First-principles data

At the HSE06 with spin-orbit coupling where it matters, averaged at 300 K, over all directions level, Ag2SiS3 (P21/c) shows an average hole effective mass (HSE06) of 1.97 m_0.

At the HSE06 with 10% exact exchange level, Ba2NbVO6 (I4/mmm) (share: 10) shows a band gap calculated using HSE06 with 10% Hartree–Fock exchange of 0.12 eV.

At the r²SCAN level, thiospinel MnSc<sub>2</sub>S<sub>4</sub> shows a ΔE<sub>f</sub> of -1.90 eV/atom.

At the r²SCAN level, Y<sub>6</sub>TeO<sub>12</sub> (R-3) shows a density of 5.49 g cm⁻³, a formation energy with respect to competing phases of -42 meV atom⁻¹ and a cohesive energy of the solid of 6.62 eV/atom.

At the r²SCAN level, a (110)-oriented surface of La<sub>3</sub>Ni<sub>3</sub>Sn<sub>4</sub> (I-43d) (nonmagnetic calculation) shows a work function of 3.49 eV.

According to r²SCAN, Al8Fe4U (110) (I4/mmm) has a surface energy γ of 1.76 J/m^2.

According to r2SCAN+rVV10, a (011)-oriented surface of LiAuS (Fddd) has a surface energy γ of 0.61 J/m^2.

At the r²SCAN level, a (0001)-oriented surface of hexagonal yttrium oxide sulfide shows a surface energy γ of 1.07 J/m^2.

According to r2SCANh, NaBa<sub>16</sub>Cu<sub>15</sub>O<sub>24</sub> (Cm) has a mean atomic volume of 21.2 Å³/atom.

At the r²SCAN level, LiNi<sub>4</sub>Ge<sub>2</sub> (P4<sub>2</sub>/mnm) shows a current spin polarization (I<sub>maj</sub> − I<sub>min</sub>)/(I<sub>maj</sub> + I<sub>min</sub>) of 0.00 %, a lowest plasma frequency ω<sub>p</sub> along any direction of 3.37 eV, a largest principal value of the plasma frequency tensor of 5.50 eV, a ρλ figure of merit of 12.8 10⁻¹⁶ Ω m², a resistivity × electron MFP, best axis of 7.6 10⁻¹⁶ Ω m² and a product of bulk resistivity and mean free path along the least favourable axis of 19.4 10⁻¹⁶ Ω m².

At the r²SCAN level, Ti<sub>2</sub>WHg (P4/mmm) shows a mean atomic volume of 17.1 Å³/atom.

At the HSE level, InAlO<sub>2</sub> (R-3m) shows a ΔE<sub>f</sub> of -2.22 eV/atom.

According to r²SCAN, D022 VPt<sub>3</sub> (I4/mmm) has a density of 17.79 g cm⁻³, a formation energy with respect to competing phases of -19 meV atom⁻¹ and a DOS at the Fermi level of 0.73 per eV per atom.

According to RPA on RPBE's orbitals, for r2SCAN+rVV10's lowest face, SrIr (Cmcm) has an E<sub>surf</sub> (RPA) of 0.64 J/m^2.

Experiment gives SiO2 (phase not stated) a band gap of 9.0 eV (indirect). At the HSE level, silicon dioxide (SiO<sub>2</sub>) (I-42d) shows a calculated bandgap of 7.71 eV.

According to the study of a defect in DD-RSH-CAM (with r2SCAN+rVV10's lattice and size correction), H in an interstitial position in Ge<sub>8</sub>Se<sub>7</sub>S (P-1) has an acceptor charge transition level (CTL) of the defect above E<sub>V</sub> in DD-RSH-CAM of 0.84 eV, a deepest defect level from the nearest band edge (DD-RSH-CAM) of 0.57 eV, a depth of the hydrogen interstitial donor level below the conduction band edge, from DD-RSH-CAM of 0.57 eV and a H⁺ interstitial formation energy for E<sub>F</sub> at the top of the valence band (DD-RSH-CAM, chemical potential set by H<sub>2</sub> gas) of 0.73 eV.

At the the study of doping limits (r2SCAN+rVV10, against HSE06's band edges) level, Bi<sub>2</sub>Te<sub>2</sub>S (R-3m) shows an E<sub>CBM</sub> − E<sub>pin</sub> for n-type doping of -0.28 eV and an E<sub>F</sub> − E<sub>V</sub> at the p-type doping limit of -0.10 eV.

At the the study of adsorption in HSE06+D4 (starting from r2SCAN's structures) level, a (001)-oriented surface of Ba<sub>2</sub>VO<sub>4</sub> (P2<sub>1</sub>/c) shows an OH adsorption energy (HSE06+D4) of -1.27 eV.

According to r²SCAN, a (11-20)-oriented surface of W<sub>2</sub>Ni<sub>3</sub>Si Laves phase has a r2SCAN E<sub>ads</sub>(H<sub>2</sub>S, molecular) of -1.06 eV.

According to G₀W₀@r2SCAN (with r2SCAN's spin-orbit coupling added), Ag<sub>2</sub>Al<sub>2</sub>Te<sub>3</sub>S (C2) has a calculated G₀W₀+SOC gap difference E<sub>g</sub>(direct) − E<sub>g</sub>(fundamental) of 0.00 eV.

According to r²SCAN, weberite-type cadmium pyroantimonate has a density of 7.04 g cm⁻³, a formation energy with respect to competing phases of 12 meV atom⁻¹ and a cohesive energy of the solid of 4.00 eV/atom.

According to r2SCAN+rVV10, GaAl<sub>2</sub>Sb<sub>3</sub> (Cc) has a density of 4.68 g cm⁻³, a formation energy with respect to competing phases of 3 meV atom⁻¹ and a cohesive energy of the solid of 3.38 eV/atom.

At the r2SCAN+rVV10 level, BaAg<sub>2</sub>Te<sub>2</sub> (Pnma) (remark: another defect is cheaper) shows a formation energy E<sub>f</sub> of the most favorable swap defect between two different elements of 2.10 eV.

According to r2SCAN+rVV10, a neutral Ge vacancy in Ge3AsTe4 (Imm2) has a ΔM<sub>tot</sub> per vacancy of 0.00 μB.

At the an optimally tuned hybrid (PBE-based) level, HgZn<sub>4</sub>Te<sub>5</sub> (R3m) shows a SR exact-exchange weight from optimal tuning of 30.0 % and a WF spread Ω for the orbital used to tune the hybrid of 5.11 Å².

According to GGA-PBEsol, TaV<sub>2</sub>C<sub>2</sub> (R-3m) has a ΔE<sub>f</sub> of -0.57 eV/atom.

According to r2SCAN+rVV10, Sb(BF<sub>4</sub>)F<sub>4</sub> (Cmcm) has a compression modulus of 15 GPa.

According to r²SCAN, a (100)-oriented surface of Zr<sub>4</sub>Ru<sub>2</sub>In<sub>5</sub> (P2/m) (remark: on (100), next to In and Zr) has a r2SCAN energy of H<sub>2</sub> fragments coadsorbed on neighboring sites of -0.36 eV.

At the r2SCAN, against HSE06's band edges level, Cl in an interstitial position in Bi<sub>2</sub>Si<sub>2</sub>O<sub>7</sub> (C2/m) shows a position of the defect's donor level below E<sub>CBM</sub> of 2.24 eV, an acceptor level position above E<sub>v</sub> of 1.24 eV and a deepest defect transition level, from the nearer of the VBM and CBM of 1.24 eV.

According to the study of doping limits (r2SCAN+rVV10, against HSE06's band edges), Al<sub>5</sub>Sb<sub>3</sub>Te<sub>3</sub> (Cm) has an E<sub>F</sub> − E<sub>V</sub> at the p-type doping limit of -0.14 eV, an E<sub>CBM</sub> − E<sub>pin</sub> for n-type doping of 0.36 eV and a minimum of the electron and hole doping limits of -0.14 eV.

At the r²SCAN level, Ta<sub>11</sub>OsSi<sub>24</sub> (C2) shows a density of 9.24 g cm⁻³, a formation energy with respect to competing phases of 34 meV atom⁻¹, a cohesive energy of the solid of 6.20 eV/atom and a DOS at the Fermi level of 0.22 per eV per atom.

At the r2SCAN+U level, Mg<sub>3</sub>NiO<sub>4</sub> (Pm-3m) (remark: without LO-TO splitting) shows an ω<sub>max</sub>(Γ) of 537 cm-1.